First-principles data

- CoNi$_{6}$Cu$_{2}$ (P$\bar{6}$m2): DFT (r2SCAN) magnetic polarization J 0.70 T, degree of spin polarisation at the Fermi energy -67 %
- Na$_{6}$CdF$_{12}$ (R$\bar{3}$): DFT (r2SCAN) magnetic polarization J 0.18 T, degree of spin polarisation at the Fermi energy -100 %
- InCrSeF2 (P4/mmm): DFT (r2SCAN) magnetic polarization J 0.49 T, degree of spin polarisation at the Fermi energy 52 %
- BaCaZn$_{2}$ (Amm2): DFT (r2SCAN) magnetic polarization J 0.035 T, degree of spin polarisation at the Fermi energy 13 %
- Eu$_{3}$Ag$_{2}$ (P4/mbm): DFT (r2SCAN) magnetic polarization J 1.70 T, degree of spin polarisation at the Fermi energy 43 %
- Y3HfFe8 (R3m): DFT (r2SCAN) magnetic polarization J 0.86 T, degree of spin polarisation at the Fermi energy -57 %
- Fe$_{3}$Sn (Pm$\bar{3}$m): DFT (r2SCAN) magnetic polarization J 1.65 T, degree of spin polarisation at the Fermi energy -14 %; vs lab value: Fe3Sn (P63/mmc): saturation magnetisation 1.48 T (300 K)
- Mn$_{8}$Ru (I4/mmm): DFT (r2SCAN) magnetic polarization J 0.009 T, degree of spin polarisation at the Fermi energy 64 %
- MgInNpCl$_{6}$ (P$\bar{3}$1c): r²SCAN+U magnetic polarization J 0.17 T
- MnGeO (Pmn21): DFT (r2SCAN) magnetic polarization J 1.11 T, degree of spin polarisation at the Fermi energy 32 %
- CeP6N12H4 (Fmm2): DFT (r2SCAN) magnetic polarization J 0.094 T, degree of spin polarisation at the Fermi energy 71 %
- Ca$_{3}$EuI$_{8}$ (R$\bar{3}$m): r²SCAN+rVV10 magnetic polarization J 0.16 T
- Yb2CoIr3 (R-3m): DFT (r2SCAN) magnetic polarization J 0.28 T, degree of spin polarisation at the Fermi energy -68 %
- AgNpO$_{2}$(SeO$_{3}$) (P$\bar{1}$): DFT (r2SCAN) magnetic polarization J 0.20 T
- NaBr2F8 (I422): DFT (r2SCAN) magnetic polarization J 0.067 T, degree of spin polarisation at the Fermi energy -100 %
- Ba$_{2}$Sc$_{2}$Bi$_{2}$S (I4/mmm): r²SCAN+rVV10 magnetic polarization J 0.067 T, degree of spin polarisation at the Fermi energy 60 %